Calculated properties

| Formula | Symmetry | Functional | Result |
|---|---|---|---|
| SrNi2P2O8 | P-1 | HSE06 | calculated bandgap 4.95 eV |
| ScCaSb | P4/nmm | r2SCAN+rVV10 | ρλ along the worst axis 197 ×10⁻¹⁶ Ω m² |
| IrRu3La8 | Cm | r2SCAN | average atomic basin volume of lanthanum from Bader analysis 35.7 Å^3; average atomic basin volume of ruthenium from Bader analysis 34.7 Å^3; average atomic basin volume of iridium from Bader analysis 37.5 Å^3 |
| RuV2 | C2/m | r2SCAN | reflectivity for light of wavelength 450 nm 61 %; reflectivity for light of wavelength 550 nm 59 %; reflectivity for light of wavelength 633 nm 59 %; reflectivity for light of wavelength 650 nm 59 % |
| C14H17ClN2O3 | P-1 | r2SCAN+rVV10 | electron effective mass m* 4.60 m0 |
| RuSr2LiN4 | P2_1/m | r2SCAN | hole effective mass along the b axis 1.7 m0; hole effective mass m_h* at 6° from [001] 8.2 m0; effective mass of holes at 6° to the bc-plane normal 32 m0 |
| InP2S6 | R3 | HSE06 | calculated bandgap E_g for a single spin orientation 3.20 eV |
| BaFeSn2F8 | P-1 | r2SCAN+U | conduction-band density-of-states effective mass 1.1 m0; effective density of states for electrons at room temperature 2.8e+19 per cm³; gap to the next-higher conduction band in the same spin channel 0.56 eV; energy separation to the opposite-spin conduction band minimum 0.05 eV; valence band DOS mass 15 m0; N_v at room temperature 1.5e+21 per cm³ |
| Ba5VN5 | C2/m | r2SCAN+rVV10 | Ba 5d PDOS at E_F (states/eV/Ba atom) 0.038; V 3d PDOS at E_F (states/eV/V atom) 0.006; N 2p PDOS at E_F (states/eV/N atom) 0.15 |
| IrCo | Pmma | r2SCAN | principal EFG component V_zz at the Co site 1.55 ×10²¹ V/m²; cobalt electric field gradient (EFG) asymmetry parameter 0.60; absolute value of the nuclear quadrupole coupling constant of cobalt 15.7 MHz; highest Co NQR frequency 3.24 MHz |
| Ti2V3B6 | Cmmm | r2SCAN | average Bader charge of Ti 1.38 e; average Bader charge of V 1.08 e; average Bader charge of B -1.00 e |
| dysprosium oxysulfate | C2/c | r2SCAN | energy offset between the first and second valence bands 0.00 eV |
| K3La2YS6 | C2/m | r2SCAN+rVV10 | average Bader charge of K 0.81 e; average Bader charge of La 1.92 e; average Bader charge of Y 2.04 e; average Bader charge of S -1.38 e |
| Ga2(TeO3)3·3H2O | R3c | r2SCAN | rigidity modulus 27.9 GPa; Young's modulus 70.5 GPa; Poisson's ratio ν 0.26; ρ 4.67 g/cm3; bulk modulus −V(∂P/∂V) 49.8 GPa; universal anisotropy index (5G_V/G_R + K_V/K_R − 6) 0.33 |
| WVSe2S2 | P-6m2 | r2SCAN+rVV10 | Pugh's ductility index (B/G) 1.59; longitudinal elastic wave velocity (v_l) 3.80 km s⁻¹; sound velocity v_T (shear mode) 2.23 km s⁻¹; average sound velocity 2.47 km s⁻¹; T_D 274 K; minimum lattice thermal conductivity 0.64 W/m·K |
| Sc2Pt4GaAl | P-3m1 | r2SCAN | imaginary dielectric function ε_2 (interband only) at 3 eV 13; imaginary dielectric function ε_2 (interband only) at 5 eV 7.3 |
| Pb2TcBr8 | C2/m | r2SCAN+rVV10 | formation energy per atom -0.80 eV/atom |
| USr2Rb3O6 | C2/m | r2SCAN+U shifted to the HSE06 gap | n(0) 1.81; optical dielectric constant 3.28; refractive index n (λ = 589 nm) 1.84; optical anisotropy Δn in the long-wavelength limit 0.038; birefringence at 589 nm 0.040; Abbe number 37 |
| Al2SrSi2 | P-3m1 | r2SCAN | absolute value of the nuclear quadrupole coupling constant of aluminum 1.01 MHz; highest Al NQR frequency 0.303 MHz; principal EFG component V_zz at the Si site -0.33 ×10²¹ V/m²; silicon electric field gradient (EFG) asymmetry parameter 0.00 |
| Zr4PaS8 | R-3m | r2SCAN | average Bader charge of Pa 2.13 e; average Bader charge of Zr 1.96 e; average Bader charge of S -1.24 e |
| C2H14Cl2CuN10O14 | P-1 | r2SCAN+rVV10 shifted to the HSE06 gap | energy at which direct absorption first reaches 1 per micrometre 5.28 eV; calculated energy difference ΔE (absorption onset minus band gap) 1.03 eV; energy at which direct absorption first reaches 10 per micrometre 5.33 eV; absorption coefficient at 589 nm from direct transitions 0.00 per μm; ideal solar conversion efficiency of a 0.5 micron thick PV cell without phonon-assisted absorption 0.0 % |
| PaTl3Te4 | Cmmm | r2SCAN+rVV10 shifted to the HSE06 gap | real part of the refractive index for E ∥ a at 589 nm 3.40; refractive index n along [010] at λ = 589 nm 3.97; index of refraction for c-polarized light (589 nm) 3.83 |
| Bi3La2Ca4O2 | I4/mmm | r2SCAN+rVV10 | volume-specific absorption cross-section σ_abs/V of a small sphere in H₂O (400–700 nm) 9.0 μm²/μm³; volume-specific absorption cross-section σ_abs/V of a small sphere in H₂O (700–1350 nm) 2.1 μm²/μm³ |
| Ni11Mg | C2/m | r2SCAN | principal EFG component V_zz at the Mg site -0.11 ×10²¹ V/m²; magnesium electric field gradient (EFG) asymmetry parameter 0.24; absolute value of the nuclear quadrupole coupling constant of magnesium 0.524 MHz; highest Mg NQR frequency 0.156 MHz |
| NaMn(CO3)2 | P-1 | r2SCAN+U shifted to the HSE06 gap | energy at which direct absorption first reaches 1 per micrometre 3.06 eV; calculated energy difference ΔE (absorption onset minus band gap) 0.06 eV; energy at which direct absorption first reaches 10 per micrometre 3.64 eV; absorption coefficient at 589 nm from direct transitions 0.00 per μm; ideal solar conversion efficiency of a 0.5 micron thick PV cell without phonon-assisted absorption 2.1 % |
| LaMg2Pd4Zn | R-3m | r2SCAN | DOS(E_F) 0.53 per eV per atom |
| Rb3Cd2Cl7 | I4/mmm | r2SCAN+rVV10 | energy offset between the first and second valence bands 0.00 eV |
| BiLa6As5 | C2/m | r2SCAN+rVV10 | intraband plasma frequency 0.59 eV; root mean square (RMS) electron velocity on the Fermi surface 3.18 ×10⁵ m/s; ρ_0 × λ 486 ×10⁻¹⁶ Ω m²; smallest principal plasma frequency 0.58 eV; ħω_p (max) 0.60 eV; resistivity × MFP along the best axis 480 ×10⁻¹⁶ Ω m² |
| Cd2CsCl5 | Cmcm | r2SCAN+rVV10 | E_above_hull 44 meV atom⁻¹; cohesive energy (E_coh) 2.91 eV/atom; ρ 4.03 g/cm3 |
| AlAg2BaS4 | I222 | r2SCAN | formation energy per atom -1.11 eV/atom |
| RuRhSr2O8 | P1 | r2SCAN | principal EFG component V_zz at the Rh site -6.37 ×10²¹ V/m²; rhodium electric field gradient (EFG) asymmetry parameter 0.61; principal EFG component V_zz at the Ru site 7.37 ×10²¹ V/m²; ruthenium electric field gradient (EFG) asymmetry parameter 0.13; absolute value of the nuclear quadrupole coupling constant of ruthenium 82.0 MHz; highest Ru NQR frequency 24.5 MHz |
| Tl3Pa2PuTe6 | C2/m | r2SCAN+rVV10 | mean atomic volume 34.5 A^3/atom |